Simulation summary

Task: estimate the RPBE//rev-vdW-DF2 result for SiH₂Cl₂(ads) → SiHCl₂(ads) + H(ads) on Mo₃Si(110) (Si termination, O precoverage 17.0 nm⁻²) (1.35 nm² cell) (remark: the surface itself rearranges; the layer rearranges into a lower form than its reference; it may split as it lands; the layer has a lower arrangement that the search missed; the barrier may be too high, as the path starts above the reactants' lowest state; counts from the reactant's rearranged layer; the top may be too high, as its layer is in a higher form than the reactant's; the search may have missed a lower arrangement of the layer; may include a further rebuilding of the surface; the reactant is unbound in this method, so this means little).
Answer: barrier height from the adsorbed reactant to the transition state 7.30 eV

Q: What does DD-PBE0 on HSE06 geometries give for substitutional Hg in diamond (C) (charge -1, spin 1/2, about C3v symmetry, nucleus: C with 4 C at 1.52 to 1.55 Å, 5.39 Å from the atom with the most spin, mean of 3 alike)?
A: The A_iso(¹³C) is 13.0 MHz, the anisotropic ¹³C HFC A_aniso (A∥ = A_iso + 2A_aniso) is 1.51 MHz and the Voronoi spin population of the atom is 0.011 electrons.

Task: estimate the optB88-vdW on rev-vdW-DF2 geometries result for an ordered monolayer of the phosphonic acid C4H11O3P (R-PO(OH)2 → RPO3* + H2, R = butyl) on pristine Rh(111) (4.6 molecules per nm², 2 per cell) (remark: this kind of calculation missed its lab check; such changes were mostly too negative; noisy by about 0.05 eV).
Answer: ΔΦ -1.11 eV

Task: estimate the RPBE at r2SCAN's lattice result for the complex formed by Fe incorporated on the Ga sublattice and F incorporated on the N sublattice in α-GaN (charge +2, Cs symmetry).
Answer: length of the F–Fe bond at the defect center in a supercell of 72 lattice sites with single-k-point sampling 2.146 angstrom

Q: What does PBEsol on rescaled r2SCAN geometries give for an additional O atom in a-WN (mean over cells, without zero-point energy) (remark: not checked against measurements; a most stable site has a host atom moved to another place, and a lower one may have been missed; the glass itself settled at a site, which makes this unsure; a learned potential made the glass)?
A: The solution energy E_sol at the lowest-energy site (per atom, referenced to triplet O₂ gas) is -2.77 eV.

Task: estimate the optB88-vdW//rev-vdW-DF2 result for the reaction Ni(tmeda)Cl2* → Ni(tmeda)Cl* + Cl* on Ni/Si-terminated NiSi(111) precovered with 5.2 Cl per nm² (1.54 nm² cell, tmeda: tetramethylethylenediamine) (remark: the same calculation in rev-vdW-DF2 missed its lab check on clean surfaces' barriers; the layer rearranges into a higher form than its reference, and a lower one may exist; the search may have missed a lower arrangement of the layer).
Answer: barrier height from the adsorbed reactant to the transition state 0.04 eV

Task: estimate the RPBE//r2SCAN+rVV10 result for the reaction ZnEt2 → ZnEt* + Et* (dissociative adsorption) on Ta(110) clean surface (1.23 nm² cell) (remark: r2SCAN+rVV10 missed its lab check on barriers).
Answer: ΔE‡ (from the adsorbed state) 0.07 eV, transition-state energy relative to the separated reactants -0.49 eV and reverse activation barrier Ea(rev) 1.05 eV

Q: What does PBEsol on HSE06 geometries give for Be incorporated on the Hf sublattice in monoclinic HfO₂ (space group P2₁/c, no. 14) (charge -1, spin 1/2, about C1 symmetry, nucleus: Hf with 7 O at 2.03 to 2.20 Å, 2.19 Å from the atom with the most spin) (remark: this charge is never the stable one; the isotropic part lacks core polarization)?
A: The A_iso(¹⁷⁷Hf) is -17.5 MHz and the axial part (A∥ − A_iso)/2 of the ¹⁷⁷Hf hyperfine tensor is -0.63 MHz.

Task: estimate the HISS result for interstitial O atom in the vicinity of the a-HfO₂/a-InGa₃Zn₂O₈ interface (6.3 Å into the amorphous InGa3Zn2O8 from interface 1, bonded to 1 Ga + 1 O at charge +1, bonded to 1 Ga + 1 In + 2 Zn at charge -2) (remark: one site in one model; the same calculation in HSE06 missed its lab check).
Answer: (+1/0) charge transition level above the a-InGa₃Zn₂O₈ VBM 1.70 eV

Task: estimate the r²SCAN result for Zn_In near the a-HfO₂/a-In₂O₃ interface (3.1 Å into the amorphous In2O3 from interface 1) (remark: one site in one model; shallow levels aren't counted; includes a wider rearrangement of the stack).
Answer: equilibrium charge state for EF = E_VBM of a-In₂O₃ 2 e and stable defect charge for the Fermi level at the bottom of the conduction band of amorphous In₂O₃ -1 e

Q: What does r2SCAN+rVV10 give for the reaction Si-H* + SiH2(NHtBu)2 → Si-SiH2(NHtBu)* + tBuNH2 (ligand exchange on a hydrogen-ended surface) on Si(100)-(2×1):H (one H per dimer atom) (1.18 nm² cell)?
A: The Δμz per cell (z outward, surface after the step minus surface before, any gaseous product removed) is 0.26 e Å.

Q: What does r²SCAN give for interstitial Br in W (space group Pm-3n) (most stable site, Br next to 5 W, Br taken from Br2 gas) (remark: not checked against measurements)?
A: The E_sol (no ZPE) is 9.20 eV and the E_sol (with ZPE) is 9.25 eV.

Q: What does ωB97M-V/SMD//B3LYP-D4 give for the aqueous cleavage of the Si-O bond of Si-OH at a corner of the cage Si4O6, whose other corners bear H (a cluster model of SiO2) by HF (3 further explicit waters, etchant at 1 mol/L, associative path) (remark: this method missed its lab check)?
A: The free energy of the product complex with respect to the isolated reactants at 25 °C is 26.5 kJ/mol.

Q: What does HSE give for the complex formed by substitutional Si and substitutional N in diamond-cubic Ge (at the measured lattice, charge 0, spin 1/2, about Cs symmetry, nucleus: Ge with 4 Ge at 2.45 Å, 4.0 Å from the atom with the most spin)?
A: The Voronoi spin population of the atom is 0.038 electrons, the integrated s spin density inside the atomic PAW sphere is 0.005 electrons, the net p-electron spin within the atom's projector augmented-wave sphere is 0.017 electrons and the d-orbital spin population in the atom's PAW sphere is 0.001 electrons.

Task: estimate the PBE0-D3(BJ)//ωB97X-D3(BJ) result for the product adduct in the gas-phase ligand-exchange reaction of RuCl₄ with Al(C₂H₅)₃ to give Ru(C₂H₅)Cl₃ and Al(C₂H₅)₂Cl (singlet) (remark: not checked against measurements; a ground state's spin is unsure).
Answer: H_rel (298 K, separated reactants as zero) -256.4 kJ/mol

Task: estimate the rev-vdW-DF2 result for Ru on Te's site in free-standing monolayer 2H-MoTe2 (remark: a lower bound, as the guest's own compounds aren't counted; not checked against measurements).
Answer: E_form (neutral, Mo-rich, hcp Ru reservoir) 3.22 eV and E_form (neutral, Te-rich, hcp Ru reservoir) 3.49 eV

Task: estimate the HSE06//r2SCAN+rVV10 result for the removal of one surface atom as SiBr(g) on (112̄0) face of 4H-SiC, initially bare, after adsorbing 3.7 HBr per square nanometre (1.07 nm² cell) (remark: not checked against measurements; an upper bound).
Answer: lowest-energy removal cost among the sites examined, any ligands taken off the surface 7.44 eV

Task: estimate the rev-vdW-DF2 result for an isolated Ti atom adsorbed on the bare (101) facet of anatase TiO₂ (remark: the same calculation in r2SCAN+rVV10 missed its lab check on barriers; the adatom is metastable, as it's lower once it enters or rearranges the surface; it may sink or react before it hops; assumes that the spin changes freely along the path).
Answer: Ed (hopping, easiest direction) 1.746 eV

Q: What does r2SCAN ΔSCF on r2SCAN+rVV10 geometries give for a C atom (in C8H24N4Ta; bonded to 3 H and N; C-N 1.46 Å; one of 2 alike) of reacted Ta(NMe2)5 (split into C8H24N4Ta (on Al and N) and C2H6N (on Al)) on clean (101̄0)-oriented AlN surface (coverage 0.59 per nm²) (remark: not checked against measurements; other products may be lower)?
A: The ΔEb C 1s relative to C bonded to 3 H and N in PDMAT vapor is 1.45 eV, the initial-state part of the C 1s shift (relative to C bonded to 3 H and N in gaseous Ta(NMe2)5) is 2.36 eV and the final-state (screening) part of the C 1s shift (relative to C bonded to 3 H and N in gaseous Ta(NMe2)5) is -0.91 eV.

Task: estimate the ωB97X-D3(BJ) result for the gas-phase conversion of the N,N'-dimethylacetamidinate complex Rh(Me-amd)(CO)₂ to RhH(Me-amd)(GeH₃)(CO)₂ by oxidative addition of GeH₄ (Me-amd: N,N'-dimethylacetamidinate).
Answer: molar reaction entropy ΔrS at T = 298 K and p = 1 bar -138.1 J/(mol K) and ΣZPE(products) − ΣZPE(reactants) 5.4 kJ/mol

Task: estimate the RPBE on r2SCAN geometries result for Ir diffusion by exchange with a vacancy in TaC (space group Fm3̄m, no. 225) (on C's site, paired with a vacancy of C) (remark: not checked against measurements; activation energies built on it missed their lab check).
Answer: migration barrier in all three dimensions 2.81 eV and highest saddle-point energy for solute jumps, relative to the most stable solute–vacancy pair 1.94 eV

Task: estimate the harmonic transition-state theory on optB88-vdW//rev-vdW-DF2 result for the reaction Ru(Me-amd)2(CO)2* → Ru(Me-amd)2(CO)* + CO* on Ru(0001) precovered with 5.7 NH per nm² (1.59 nm² cell, Me-amd: N,N'-dimethylacetamidinate) (remark: the same calculation in rev-vdW-DF2 missed its lab check on clean surfaces' barriers; may be too fast, as any rise to the separated fragments isn't counted).
Answer: decadic logarithm of the forward rate coefficient in s⁻¹ at 200 °C 10.9, decadic logarithm of the forward rate coefficient in s⁻¹ at 300 °C 11.3, decadic logarithm of the forward rate coefficient in s⁻¹ at 400 °C 11.6 and log10 of the reactive sticking coefficient at 300 °C, neglecting site blocking by the layer 0.0

Task: estimate the HSE result for Ga on Mg's site next to Li on Mg's site in MgO (space group Fm-3m) (charge -1, spin 1/2, about C2v symmetry, nucleus: Mg with 6 O at 2.02 to 2.11 Å, 4.36 Å from the atom with the most spin, mean of 2 alike) (remark: this charge is never the stable one; the isotropic part lacks core polarization).
Answer: ²⁵Mg principal hyperfine coupling constant of smallest magnitude -7.28 MHz, ²⁵Mg HFC principal component Aii (middle in magnitude) -7.28 MHz and largest-magnitude ²⁵Mg A-tensor eigenvalue -8.30 MHz

Q: What does PBEsol ΔSCF on r2SCAN geometries give for Mg on Si's site next to Si on N's site in beta-Si3N4 (space group P63/m) (charge +1, on the N site with 3 Si at 1.73 Å, atom: Mg with 4 N at 2.05 to 2.52 Å and 2 Si at 2.50 to 2.51 Å, part of the defect) (remark: such values missed their lab check, which had only other elements; the frozen core may make Mg's shifts 10 to 20% too large)?
A: The Mg 2p core-level binding energy shift relative to substitutional Mg on the Si site in charge state -2 is 3.55 eV.

Q: What does ωB97M-V/C-PCM//B3LYP-D4 give for the wet-etch step in which aqueous F⁻ breaks the Si-O bond of the SiO₂ cluster model Si(OH)₂F-OSi(OH)₃ (6 further explicit waters, etchant at 1 mol/L, associative path) (remark: this method missed its lab check)?
A: The G_rel of the reactant complex (RC) at 25 °C, with the infinitely separated reactants set to zero is -17.6 kJ/mol, the ΔG of TS1 for Si-F bond formation at 25 °C with respect to the separate reactants is 5.9 kJ/mol, the free energy of the adduct intermediate relative to the isolated reactants at 25 °C is -23.1 kJ/mol, the ΔG(isolated reactants → transition state 2) for cleavage of the Si–O bond at 25 °C is 36.2 kJ/mol and the free energy of the product complex with respect to the isolated reactants at 25 °C is -4.0 kJ/mol.

Task: estimate the rev-vdW-DF2 result for the reaction IrCp(CO)2* + O* → Ir(CO)2* + cyclo[CH(O)CHCHCHCH]* on Ir(211) precovered with 7.7 O per nm² (1.82 nm² cell) (remark: this method missed its lab check on clean surfaces' barriers; an adsorbed state may be short-lived; a lower path, on which other bonds change too, may exist; only an estimate, as no saddle converged).
Answer: ΔE‡ from the separately adsorbed reactants 2.44 eV

Q: What does LAK with a full core hole on r2SCAN geometries give for an O atom (neighbours Ga at 1.85 Å (which has 4 O), Ga at 2.08 Å (5 O), In at 2.12 Å (5 O); 2.16 Å from the defect) at an O vacancy (charge +2; the missing O was bonded to 1 In and 3 Ga; nearest metals In at 2.0 Å, Ga at 2.3 Å, Ga at 2.3 Å, Ga at 2.6 Å and Ga at 3.4 Å) in a-InGaZnO (In:Ga:Zn = 1:2:1) (1 eV broadening, energy scale calibrated to ZnO's measured peak) (remark: not checked against measurements; a learned potential made the glass; includes a lasting rearrangement of the glass)?
A: The O K-edge absorption intensity at the top of peak 1 of 3 (as a cross section) is 0.98 Mb, the O K-edge absorption cross section at the 2nd of 3 peaks is 0.90 Mb and the O K-edge XAS peak height (absolute cross section, 3rd of 3 peaks) is 0.40 Mb.

Task: estimate the r2SCAN on r2SCAN+rVV10 geometries result for a surface Ge atom (bonded to Si and 2 Ge, and to C of the adsorbate; 0.5 Å below the adsorbate-free surface's top heavy atom) beside intact adsorbed C2H4 on clean Si₀.₅Ge₀.₅(100)-p(2×2) with buckled dimers (coverage 0.82 per nm²) (remark: one random arrangement of the alloy).
Answer: Q_Bader of Ge (ground state) 0.23 e and Bader charge on Ge in the core-hole state, including the charge of the hole -0.17 e

Q: What does r²SCAN give for an In atom (with a share of the trapped electrons; neighbours O at 2.14, 2.16, 2.21 and 2.62 Å; nearest metal Zn at 2.65 Å; 3.39 Å from the defect) at interstitial H (charge -1; as a hydroxyl; nearest metals Zn at 2.4 Å, Zn at 2.6 Å, In at 2.7 Å, In at 2.8 Å and In at 2.8 Å) in In-Zn-O in the amorphous phase (In:Zn at. ratio 2:1) (remark: not checked against measurements; a learned potential made the glass; it may ionize in a larger cell; metals trap two of the electrons, and in HSE06 such forms are almost never as stable as charge +1; without the cell's charged background, about 0.2 eV higher per unit of positive charge; with the core hole its sign may differ)?
A: The initial-state ΔBE(In 1s) vs. the In mean in the defect-free film is 0.20 eV and the defect-induced initial-state shift in the In 1s binding energy of the same atom is -0.17 eV.

Q: What does ωB97M-V/SMD//B3LYP-D4 give for the first transition state in the aqueous oxidation of the Ge-Si bond of GeH(SiH3)2-SiH3 (a cluster model of SiGe) by ClO⁻ (3 further explicit waters, etchant at 1 mol/L, multistep oxidation; at this point: Si-O forms)?
A: The Ge–Si(leaving group) Wiberg bond index is 0.96, the q_IAO(central Ge) is -0.13 e and the IAO charge q(Si) of the leaving atom is 0.49 e.

Q: What does r²SCAN give for Sn at an Ta site in a-Ni₅₀Ta₅₀ (mean over sites) (remark: this method missed its lab check; a learned potential made the glass; only 2 sites gave a value; sites were chosen for an easy hop of the host's atom)?
A: The activation energy offset from tantalum self-diffusion by vacancy hopping (migration energy difference minus vacancy binding energy) is -0.49 eV.

Q: What does r²SCAN give for a Zn atom (bonded to 4 O; 2.73 Å from the defect) at interstitial H (charge -1; as a hydroxyl; nearest metals Ga at 2.4 Å, Zn at 2.5 Å, Zn at 2.7 Å, Ga at 3.2 Å and Ga at 3.2 Å) in Ga-Zn-O in the amorphous phase (Ga:Zn at. ratio 2:1) (remark: not checked against measurements; a learned potential made the glass; metals trap two of the electrons; without the cell's charged background, about 0.2 eV higher per unit of positive charge; with the core hole its sign may differ)?
A: The initial-state ΔBE(Zn 1s) vs. the Zn mean in the defect-free film is -0.27 eV and the defect-induced initial-state shift in the Zn 1s binding energy of the same atom is -0.58 eV.